First-principles data

Calculations on LuGaB2O6 in R-3 with r²SCAN yield a volume of 9.9 Å³/atom.